{"compound": "gaseous Al(EtCp)", "system": "10 Pa in 100 Pa of N2", "method": "unimolecular rate theory on CCSD(T)//PBE0-D3(BJ)", "remark": "the same calculation in ωB97M-V missed its lab check on main-group rates", "lg(k_upper / s⁻¹) at 100 °C, one-step unimolecular decomposition, sum over channels": -20.8, "lg(k_upper / s⁻¹) at 200 °C, one-step unimolecular decomposition, sum over channels": -12.6, "lg(k_upper / s⁻¹) at 300 °C, one-step unimolecular decomposition, sum over channels": -7.2, "lg(k_upper / s⁻¹) at 400 °C, one-step unimolecular decomposition, sum over channels": -3.4, "T at which k_uni,max = 0.01 s⁻¹ (upper bound, all one-step unimolecular decomposition channels) [°C]": 450}
{"compound": "gaseous cyclo[CH(SiH3)CHCHCHCH]", "system": "10 Pa in 100 Pa of N2", "method": "unimolecular rate theory on ωB97M(2)//PBE0-D3(BJ)", "remark": "the same calculation in ωB97M-V missed its lab check on main-group rates; faster routes may be missing", "lg(k_upper / s⁻¹) at 100 °C, one-step unimolecular decomposition, sum over channels": -23.5, "lg(k_upper / s⁻¹) at 200 °C, one-step unimolecular decomposition, sum over channels": -14.6, "lg(k_upper / s⁻¹) at 300 °C, one-step unimolecular decomposition, sum over channels": -8.8, "lg(k_upper / s⁻¹) at 400 °C, one-step unimolecular decomposition, sum over channels": -4.7, "T at which k_uni,max = 0.01 s⁻¹ (upper bound, all one-step unimolecular decomposition channels) [°C]": 490}
{"compound": "gaseous CH2CHCHCHCCH", "system": "10 Pa in 100 Pa of N2", "method": "unimolecular rate theory on ωB97M-V//PBE0-D3(BJ)", "remark": "this method missed its lab check on main-group rates; faster routes may be missing", "lg(k_upper / s⁻¹) at 100 °C, one-step unimolecular decomposition, sum over channels": -38.1, "lg(k_upper / s⁻¹) at 200 °C, one-step unimolecular decomposition, sum over channels": -26.4, "lg(k_upper / s⁻¹) at 300 °C, one-step unimolecular decomposition, sum over channels": -18.8, "lg(k_upper / s⁻¹) at 400 °C, one-step unimolecular decomposition, sum over channels": -13.4, "T at which k_uni,max = 0.01 s⁻¹ (upper bound, all one-step unimolecular decomposition channels) [°C]": 795}
{"compound": "gaseous PH3", "system": "10 Pa in 100 Pa of N2", "method": "unimolecular rate theory on ωB97M(2)//PBE0-D3(BJ)", "remark": "the same calculation in ωB97M-V missed its lab check on main-group rates", "lg(k_upper / s⁻¹) at 100 °C, one-step unimolecular decomposition, sum over channels": -36.9, "lg(k_upper / s⁻¹) at 200 °C, one-step unimolecular decomposition, sum over channels": -26.8, "lg(k_upper / s⁻¹) at 300 °C, one-step unimolecular decomposition, sum over channels": -20.2, "lg(k_upper / s⁻¹) at 400 °C, one-step unimolecular decomposition, sum over channels": -15.6}
{"compound": "gaseous CH2CHNH2", "system": "10 Pa in 100 Pa of N2", "method": "unimolecular rate theory on PBE0-D3(BJ)", "remark": "the same calculation in ωB97M-V missed its lab check on main-group rates; faster routes may be missing", "lg(k_upper / s⁻¹) at 100 °C, one-step unimolecular decomposition, sum over channels": -34.1, "lg(k_upper / s⁻¹) at 200 °C, one-step unimolecular decomposition, sum over channels": -23.4, "lg(k_upper / s⁻¹) at 300 °C, one-step unimolecular decomposition, sum over channels": -16.5, "lg(k_upper / s⁻¹) at 400 °C, one-step unimolecular decomposition, sum over channels": -11.6, "T at which k_uni,max = 0.01 s⁻¹ (upper bound, all one-step unimolecular decomposition channels) [°C]": 780}
{"compound": "gaseous RhH(CO)4", "system": "10 Pa in 100 Pa of N2", "method": "unimolecular rate theory on PBE0-D3(BJ)", "remark": "the same calculation in ωB97M-V missed its lab check on main-group rates", "lg(k_upper / s⁻¹) at 100 °C, one-step unimolecular decomposition, sum over channels": 3.7, "lg(k_upper / s⁻¹) at 200 °C, one-step unimolecular decomposition, sum over channels": 5.2, "lg(k_upper / s⁻¹) at 300 °C, one-step unimolecular decomposition, sum over channels": 5.9, "lg(k_upper / s⁻¹) at 400 °C, one-step unimolecular decomposition, sum over channels": 6.3}
{"compound": "gaseous HfBr4", "system": "10 Pa in 100 Pa of N2", "method": "unimolecular rate theory on ωB97M-V//PBE0-D3(BJ)", "remark": "this method missed its lab check on main-group rates", "lg(k_upper / s⁻¹) at 100 °C, one-step unimolecular decomposition, sum over channels": -41.7, "lg(k_upper / s⁻¹) at 200 °C, one-step unimolecular decomposition, sum over channels": -29.3, "lg(k_upper / s⁻¹) at 300 °C, one-step unimolecular decomposition, sum over channels": -21.4, "lg(k_upper / s⁻¹) at 400 °C, one-step unimolecular decomposition, sum over channels": -16.1}
{"compound": "gaseous NbCp(CO)4", "system": "10 Pa in 100 Pa of N2", "method": "unimolecular rate theory on ωB97M-V//PBE0-D3(BJ)", "remark": "this method missed its lab check on main-group rates; the fastest channel needs a change of spin, so may be far slower; unsure, as CCSD(T) disagrees; a ground state's spin is unsure", "lg(k_upper / s⁻¹) at 100 °C, one-step unimolecular decomposition, sum over channels": -2.0, "lg(k_upper / s⁻¹) at 200 °C, one-step unimolecular decomposition, sum over channels": 2.6, "lg(k_upper / s⁻¹) at 300 °C, one-step unimolecular decomposition, sum over channels": 5.0, "lg(k_upper / s⁻¹) at 400 °C, one-step unimolecular decomposition, sum over channels": 6.0, "T at which k_uni,max = 0.01 s⁻¹ (upper bound, all one-step unimolecular decomposition channels) [°C]": 100}
{"compound": "gaseous H2O2", "system": "10 Pa in 100 Pa of N2", "method": "unimolecular rate theory on CCSD(T)//PBE0-D3(BJ)", "remark": "the same calculation in ωB97M-V missed its lab check on main-group rates; faster routes may be missing", "lg(k_upper / s⁻¹) at 100 °C, one-step unimolecular decomposition, sum over channels": -17.2, "lg(k_upper / s⁻¹) at 200 °C, one-step unimolecular decomposition, sum over channels": -11.5, "lg(k_upper / s⁻¹) at 300 °C, one-step unimolecular decomposition, sum over channels": -7.8, "lg(k_upper / s⁻¹) at 400 °C, one-step unimolecular decomposition, sum over channels": -5.2, "T at which k_uni,max = 0.01 s⁻¹ (upper bound, all one-step unimolecular decomposition channels) [°C]": 585}
{"compound": "gaseous CH3C(CH3)NCCH", "system": "10 Pa in 100 Pa of N2", "method": "unimolecular rate theory on ωB97M(2)//PBE0-D3(BJ)", "remark": "the same calculation in ωB97M-V missed its lab check on main-group rates; faster routes may be missing", "lg(k_upper / s⁻¹) at 100 °C, one-step unimolecular decomposition, sum over channels": -35.1, "lg(k_upper / s⁻¹) at 200 °C, one-step unimolecular decomposition, sum over channels": -24.1, "lg(k_upper / s⁻¹) at 300 °C, one-step unimolecular decomposition, sum over channels": -16.8, "lg(k_upper / s⁻¹) at 400 °C, one-step unimolecular decomposition, sum over channels": -11.6, "T at which k_uni,max = 0.01 s⁻¹ (upper bound, all one-step unimolecular decomposition channels) [°C]": 710}
{"compound": "gaseous CH3N(CH3)CH2CHNCH3", "system": "10 Pa in 100 Pa of N2", "method": "unimolecular rate theory on CCSD(T)//PBE0-D3(BJ)", "remark": "the same calculation in ωB97M-V missed its lab check on main-group rates; faster routes may be missing", "lg(k_upper / s⁻¹) at 100 °C, one-step unimolecular decomposition, sum over channels": -19.6, "lg(k_upper / s⁻¹) at 200 °C, one-step unimolecular decomposition, sum over channels": -11.2, "lg(k_upper / s⁻¹) at 300 °C, one-step unimolecular decomposition, sum over channels": -5.8, "lg(k_upper / s⁻¹) at 400 °C, one-step unimolecular decomposition, sum over channels": -1.9, "T at which k_uni,max = 0.01 s⁻¹ (upper bound, all one-step unimolecular decomposition channels) [°C]": 400}
{"compound": "gaseous MoBr4", "system": "10 Pa in 100 Pa of N2", "method": "unimolecular rate theory on ωB97M-V//PBE0-D3(BJ)", "remark": "this method missed its lab check on main-group rates", "lg(k_upper / s⁻¹) at 100 °C, one-step unimolecular decomposition, sum over channels": -19.0, "lg(k_upper / s⁻¹) at 200 °C, one-step unimolecular decomposition, sum over channels": -12.1, "lg(k_upper / s⁻¹) at 300 °C, one-step unimolecular decomposition, sum over channels": -7.7, "lg(k_upper / s⁻¹) at 400 °C, one-step unimolecular decomposition, sum over channels": -4.7, "T at which k_uni,max = 0.01 s⁻¹ (upper bound, all one-step unimolecular decomposition channels) [°C]": 535}
{"compound": "gaseous AlH2(MeCp)", "system": "10 Pa in 100 Pa of N2", "method": "unimolecular rate theory on CCSD(T)//PBE0-D3(BJ)", "remark": "the same calculation in ωB97M-V missed its lab check on main-group rates", "lg(k_upper / s⁻¹) at 100 °C, one-step unimolecular decomposition, sum over channels": -13.7, "lg(k_upper / s⁻¹) at 200 °C, one-step unimolecular decomposition, sum over channels": -8.1, "lg(k_upper / s⁻¹) at 300 °C, one-step unimolecular decomposition, sum over channels": -4.4, "lg(k_upper / s⁻¹) at 400 °C, one-step unimolecular decomposition, sum over channels": -1.7, "T at which k_uni,max = 0.01 s⁻¹ (upper bound, all one-step unimolecular decomposition channels) [°C]": 390}
{"compound": "gaseous CO", "system": "10 Pa in 100 Pa of N2", "method": "unimolecular rate theory on ωB97M-V//PBE0-D3(BJ)", "remark": "this method missed its lab check on main-group rates", "lg(k_upper / s⁻¹) at 100 °C, one-step unimolecular decomposition, sum over channels": -143.3, "lg(k_upper / s⁻¹) at 200 °C, one-step unimolecular decomposition, sum over channels": -111.6, "lg(k_upper / s⁻¹) at 300 °C, one-step unimolecular decomposition, sum over channels": -90.9, "lg(k_upper / s⁻¹) at 400 °C, one-step unimolecular decomposition, sum over channels": -76.4}
{"compound": "gaseous cyclo[C(CHCH2)CHCHCHCHCH]", "system": "10 Pa in 100 Pa of N2", "method": "unimolecular rate theory on ωB97M(2)//PBE0-D3(BJ)", "remark": "the same calculation in ωB97M-V missed its lab check on main-group rates; faster routes may be missing", "lg(k_upper / s⁻¹) at 100 °C, one-step unimolecular decomposition, sum over channels": -43.9, "lg(k_upper / s⁻¹) at 200 °C, one-step unimolecular decomposition, sum over channels": -31.0, "lg(k_upper / s⁻¹) at 300 °C, one-step unimolecular decomposition, sum over channels": -22.6, "lg(k_upper / s⁻¹) at 400 °C, one-step unimolecular decomposition, sum over channels": -16.7}